tetragonal Li₂RaPbSe₄ in I4̄2m
functional: PBEsol
elastic constant C13: 22.08 GPa
elastic constant C33: 39.92 GPa
elastic constant C44: 14.61 GPa
Poisson's ratio (Hill): 0.298
speed of sound (longitudinal, polycrystalline): 3.046 km s⁻¹
transverse sound velocity vt of the polycrystalline aggregate: 1.634 km s⁻¹

trigonal Ba₂MgS₃ in P3̄m1
functional: PBEsol
elastic constant C13: 39.27 GPa
elastic constant C33: 88.99 GPa
elastic constant C44: 34.33 GPa
Poisson's ratio (Hill): 0.313
speed of sound (longitudinal, polycrystalline): 4.475 km s⁻¹
transverse sound velocity vt of the polycrystalline aggregate: 2.336 km s⁻¹

tetragonal Pd₂PtAl in P4/mmm
functional: SG4
elastic constant C13: 192.3 GPa
elastic constant C33: 251.2 GPa
elastic constant C44: 106.9 GPa
Poisson's ratio (Hill): 0.353
speed of sound (longitudinal, polycrystalline): 4.884 km s⁻¹
transverse sound velocity vt of the polycrystalline aggregate: 2.330 km s⁻¹

trigonal MgZn₅S₄Se₂ in P3m1
functional: PBEsol
elastic constant C13: 41.70 GPa
elastic constant C33: 130.7 GPa
elastic constant C44: 22.26 GPa
Poisson's ratio (Hill): 0.321
speed of sound (longitudinal, polycrystalline): 5.011 km s⁻¹
transverse sound velocity vt of the polycrystalline aggregate: 2.575 km s⁻¹

rhombohedral BaB₂HfO₆ in R3̄
functional: HSE06
elastic constant C13: 67.88 GPa
elastic constant C33: 90.49 GPa
elastic constant C44: 24.60 GPa
Poisson's ratio (Hill): 0.309
speed of sound (longitudinal, polycrystalline): 5.319 km s⁻¹
transverse sound velocity vt of the polycrystalline aggregate: 2.795 km s⁻¹

rhombohedral ordered Mg₀.₆Zn₀.₄O in R3̄m
functional: PBEsol
elastic constant C13: 90.72 GPa
elastic constant C33: 323.8 GPa
elastic constant C44: 75.34 GPa
Poisson's ratio (Hill): 0.271
speed of sound (longitudinal, polycrystalline): 7.644 km s⁻¹
transverse sound velocity vt of the polycrystalline aggregate: 4.284 km s⁻¹

hexagonal CuAg in P6̄m2
functional: HSE06
elastic constant C13: 64.51 GPa
elastic constant C33: 161.1 GPa
elastic constant C44: 26.68 GPa
Poisson's ratio (Hill): 0.355
speed of sound (longitudinal, polycrystalline): 3.933 km s⁻¹
transverse sound velocity vt of the polycrystalline aggregate: 1.863 km s⁻¹

hexagonal FeNi₅ in P6̄2m
functional: PBEsol
elastic constant C13: 133.4 GPa
elastic constant C33: 413.6 GPa
elastic constant C44: 77.38 GPa
maximum local spin moment: 2.743 Bohr magnetons
Poisson's ratio (Hill): 0.315
speed of sound (longitudinal, polycrystalline): 6.195 km s⁻¹

Zr2InGa in P4/mmm
functional: HSE06
elastic constant C13: 68.57 GPa
elastic constant C33: 178.4 GPa
elastic constant C44: 84.34 GPa
Poisson's ratio (Hill): 0.270
speed of sound (longitudinal, polycrystalline): 4.946 km s⁻¹
transverse sound velocity vt of the polycrystalline aggregate: 2.777 km s⁻¹

rhombohedral YNbP₂ in R3̄m
functional: PBEsol
elastic constant C13: 99.25 GPa
elastic constant C33: 204.3 GPa
elastic constant C44: 115.5 GPa
isotropically averaged Drude plasma energy: 3.487 eV
bare in-plane plasma frequency ωp,ab: 3.663 eV
intraband plasma energy for polarisation parallel to the c axis: 3.104 eV

tetragonal HfAlC₂ in P4/mmm
functional: HISS
elastic constant C13: 103.7 GPa
elastic constant C33: 338.1 GPa
elastic constant C44: 75.57 GPa
Poisson's ratio (Hill): 0.287
speed of sound (longitudinal, polycrystalline): 6.383 km s⁻¹
transverse sound velocity vt of the polycrystalline aggregate: 3.490 km s⁻¹

rhombohedral ordered BaTe₀.₂₅Se₀.₇₅ in R3̄m
functional: PBEsol
elastic constant C13: 28.52 GPa
elastic constant C33: 56.85 GPa
elastic constant C44: 30.33 GPa
Poisson's ratio (Hill): 0.263
speed of sound (longitudinal, polycrystalline): 3.585 km s⁻¹
transverse sound velocity vt of the polycrystalline aggregate: 2.033 km s⁻¹

rhombohedral ordered Ga₀.₂Al₀.₈N in R3m
functional: PBEsol
elastic constant C13: 83.19 GPa
elastic constant C33: 428.0 GPa
elastic constant C44: 99.42 GPa
Poisson's ratio (Hill): 0.256
Vickers hardness HV from an empirical formula: 17.45 GPa
speed of sound (longitudinal, polycrystalline): 9.557 km s⁻¹

trigonal SrSn₂Te₃ in P3̄m1
functional: rev-vdW-DF2
elastic constant C13: 29.95 GPa
elastic constant C33: 61.67 GPa
elastic constant C44: 38.31 GPa
Poisson's ratio (Hill): 0.241
speed of sound (longitudinal, polycrystalline): 3.607 km s⁻¹
transverse sound velocity vt of the polycrystalline aggregate: 2.107 km s⁻¹

tetragonal ordered RbGa₀.₅Al₀.₅O₂ in I4̄
functional: PBEsol
elastic constant C13: 56.44 GPa
elastic constant C33: 74.87 GPa
elastic constant C44: 34.26 GPa
Poisson's ratio (Hill): 0.312
speed of sound (longitudinal, polycrystalline): 5.061 km s⁻¹
transverse sound velocity vt of the polycrystalline aggregate: 2.646 km s⁻¹

Ni2AuGa in P4/mmm
functional: PBEsol
elastic constant C13: 166.3 GPa
elastic constant C33: 250.9 GPa
elastic constant C44: 110.8 GPa
Poisson's ratio (Hill): 0.324
speed of sound (longitudinal, polycrystalline): 4.841 km s⁻¹
transverse sound velocity vt of the polycrystalline aggregate: 2.470 km s⁻¹

rhombohedral LaYSeTe in R3m
functional: PBEsol
elastic constant C13: 62.24 GPa
elastic constant C33: 95.05 GPa
elastic constant C44: 57.42 GPa
isotropically averaged Drude plasma energy: 3.231 eV
bare in-plane plasma frequency ωp,ab: 3.676 eV
intraband plasma energy for polarisation parallel to the c axis: 2.070 eV

rhombohedral BaTaP₂ in R3̄m
functional: HSE06
elastic constant C13: 65.49 GPa
elastic constant C33: 183.1 GPa
elastic constant C44: 82.04 GPa
Poisson's ratio (Hill): 0.252
speed of sound (longitudinal, polycrystalline): 4.814 km s⁻¹
transverse sound velocity vt of the polycrystalline aggregate: 2.771 km s⁻¹

W3Fe5 in P4/mmm
functional: PBEsol
elastic constant C13: 225.2 GPa
elastic constant C33: 349.5 GPa
elastic constant C44: 125.7 GPa
maximum local spin moment: 2.012 Bohr magnetons
Poisson's ratio (Hill): 0.341
speed of sound (longitudinal, polycrystalline): 5.323 km s⁻¹

OsGaTl in I4mm
functional: PBEsol
elastic constant C13: 60.42 GPa
elastic constant C33: 138.0 GPa
elastic constant C44: 58.83 GPa
Poisson's ratio (Hill): 0.280
speed of sound (longitudinal, polycrystalline): 3.544 km s⁻¹
transverse sound velocity vt of the polycrystalline aggregate: 1.959 km s⁻¹

tetragonal RbMg₄Sb₃ in P4/mmm
functional: vdW-DF2
elastic constant C13: 8.39 GPa
elastic constant C33: 32.06 GPa
elastic constant C44: 3.08 GPa
Poisson's ratio (Hill): 0.311
speed of sound (longitudinal, polycrystalline): 3.079 km s⁻¹
transverse sound velocity vt of the polycrystalline aggregate: 1.612 km s⁻¹

In5P3As2 in I-4m2
functional: r2SCAN
elastic constant C13: 49.81 GPa
elastic constant C33: 91.40 GPa
elastic constant C44: 42.55 GPa
Poisson's ratio (Hill): 0.284
Vickers hardness HV from an empirical formula: 4.857 GPa
speed of sound (longitudinal, polycrystalline): 4.593 km s⁻¹

rhombohedral CaSc₂SnO₆ in R3
functional: r2SCAN
elastic constant C13: 101.9 GPa
elastic constant C33: 228.1 GPa
elastic constant C44: 75.06 GPa
Poisson's ratio (Hill): 0.301
speed of sound (longitudinal, polycrystalline): 7.559 km s⁻¹
transverse sound velocity vt of the polycrystalline aggregate: 4.030 km s⁻¹

hexagonal Ba₃Sr₃As₄P₂ in P6̄2m
functional: r2SCAN
elastic constant C13: 25.97 GPa
elastic constant C33: 70.48 GPa
elastic constant C44: 26.37 GPa
Poisson's ratio (Hill): 0.266
speed of sound (longitudinal, polycrystalline): 4.019 km s⁻¹
transverse sound velocity vt of the polycrystalline aggregate: 2.269 km s⁻¹

chalcopyrite ZnSiN₂
functional: PBEsol+U
elastic constant C13: 168.5 GPa
elastic constant C33: 304.6 GPa
elastic constant C44: 180.6 GPa
Poisson's ratio (Hill): 0.254
speed of sound (longitudinal, polycrystalline): 8.654 km s⁻¹
transverse sound velocity vt of the polycrystalline aggregate: 4.966 km s⁻¹

rhombohedral PtN₂O₂ in R3̄m
functional: rev-vdW-DF2
elastic constant C13: 12.03 GPa
elastic constant C33: 28.54 GPa
elastic constant C44: 6.77 GPa
Poisson's ratio (Hill): 0.252

trigonal Mg₂SeI₂ in P3̄m1
functional: rev-vdW-DF2
elastic constant C13: 8.91 GPa
elastic constant C33: 33.66 GPa
elastic constant C44: 7.85 GPa
Poisson's ratio (Hill): 0.254

SrAg2Se2 in P-3m1
functional: vdW-DF2
elastic constant C13: 28.96 GPa
elastic constant C33: 64.24 GPa
elastic constant C44: 8.30 GPa
Poisson's ratio (Hill): 0.357
speed of sound (longitudinal, polycrystalline): 3.245 km s⁻¹
transverse sound velocity vt of the polycrystalline aggregate: 1.532 km s⁻¹

tetragonal SrZrRh₂ in P4/mmm
functional: PBEsol
elastic constant C13: 66.23 GPa
elastic constant C33: 163.7 GPa
elastic constant C44: 31.86 GPa
Poisson's ratio (Hill): 0.330
speed of sound (longitudinal, polycrystalline): 4.367 km s⁻¹
transverse sound velocity vt of the polycrystalline aggregate: 2.200 km s⁻¹

trigonal RuAu in P3̄m1
functional: HSE06
elastic constant C13: 114.9 GPa
elastic constant C33: 265.7 GPa
elastic constant C44: 28.83 GPa
Poisson's ratio (Hill): 0.352
speed of sound (longitudinal, polycrystalline): 4.276 km s⁻¹
transverse sound velocity vt of the polycrystalline aggregate: 2.044 km s⁻¹

Zn2SnSiN4 in I-4
functional: LDA
elastic constant C13: 149.5 GPa
elastic constant C33: 266.7 GPa
elastic constant C44: 137.7 GPa
Poisson's ratio (Hill): 0.278
speed of sound (longitudinal, polycrystalline): 7.198 km s⁻¹
transverse sound velocity vt of the polycrystalline aggregate: 3.990 km s⁻¹

tetragonal VAu₃ in P4/mmm
functional: PBEsol
remark: not the ground state; doubtful
elastic constant C13: 161.5 GPa
elastic constant C33: 225.6 GPa
elastic constant C44: 55.18 GPa
isotropically averaged Drude plasma energy: 5.663 eV
bare in-plane plasma frequency ωp,ab: 6.202 eV
intraband plasma energy for polarisation parallel to the c axis: 4.393 eV